orthorhombic Na5FeCl8 (sodium iron chloride) (space group Cmmm) by r2SCAN+U+rVV10 -> electric field gradient (EFG) Vzz at iron nuclei 2.26 ×10²¹ V/m², asymmetry parameter of the electric field gradient at Fe 0.02
tetragonal Ti-Rh-Zn compound TiRh2Zn (space group P4/mmm) by r²SCAN -> electric field gradient (EFG) Vzz at titanium nuclei -0.96 ×10²¹ V/m², asymmetry parameter of the electric field gradient at Ti 0.00, magnitude of CQ(Ti) 5.73 MHz, position of the highest-frequency peak in the titanium NQR spectrum 1.23 MHz, electric field gradient (EFG) Vzz at rhodium nuclei -7.35 ×10²¹ V/m², asymmetry parameter of the electric field gradient at Rh 0.40
Au2GaSb (space group R3m) by r²SCAN -> electric field gradient (EFG) Vzz at gallium nuclei 3.13 ×10²¹ V/m², asymmetry parameter of the electric field gradient at Ga 0.00, magnitude of CQ(Ga) 13.0 MHz, position of the highest-frequency peak in the gallium NQR spectrum 6.48 MHz, electric field gradient (EFG) Vzz at antimony nuclei -2.39 ×10²¹ V/m², asymmetry parameter of the electric field gradient at Sb 0.00
tetragonal BaPd2F6 (barium palladium fluoride) (space group I4/mmm) by r²SCAN -> electric field gradient (EFG) Vzz at barium nuclei 4.31 ×10²¹ V/m², asymmetry parameter of the electric field gradient at Ba 0.11, magnitude of CQ(Ba) 24.6 MHz, position of the highest-frequency peak in the barium NQR spectrum 12.3 MHz
Sc4Ni2Pd (space group R-3m) by r²SCAN -> electric field gradient (EFG) Vzz at nickel nuclei 0.45 ×10²¹ V/m², asymmetry parameter of the electric field gradient at Ni 0.00, magnitude of CQ(Ni) 1.78 MHz, position of the highest-frequency peak in the nickel NQR spectrum 0.890 MHz, electric field gradient (EFG) Vzz at palladium nuclei -0.39 ×10²¹ V/m², asymmetry parameter of the electric field gradient at Pd 0.00
rhombohedral RbPaAs2O6 (space group R-3) by r²SCAN -> electric field gradient (EFG) Vzz at rubidium nuclei -4.03 ×10²¹ V/m², asymmetry parameter of the electric field gradient at Rb 0.00, magnitude of CQ(Rb) 13.0 MHz, position of the highest-frequency peak in the rubidium NQR spectrum 6.51 MHz, electric field gradient (EFG) Vzz at protactinium nuclei 0.81 ×10²¹ V/m², asymmetry parameter of the electric field gradient at Pa 0.00
hexagonal UPdSb (uranium palladium antimonide) (space group P6_3/mmc) by r²SCAN -> electric field gradient (EFG) Vzz at palladium nuclei 7.46 ×10²¹ V/m², asymmetry parameter of the electric field gradient at Pd 0.11, magnitude of CQ(Pd) 119 MHz, position of the highest-frequency peak in the palladium NQR spectrum 35.6 MHz, electric field gradient (EFG) Vzz at antimony nuclei -9.39 ×10²¹ V/m², asymmetry parameter of the electric field gradient at Sb 0.06
tetragonal LuOI (space group P4/nmm) by r2SCAN+rVV10 -> electric field gradient (EFG) Vzz at lutetium nuclei 21.0 ×10²¹ V/m², asymmetry parameter of the electric field gradient at Lu 0.00, magnitude of CQ(Lu) 1773 MHz, position of the highest-frequency peak in the lutetium NQR spectrum 380 MHz, electric field gradient (EFG) Vzz at oxygen nuclei 0.57 ×10²¹ V/m², asymmetry parameter of the electric field gradient at O 0.00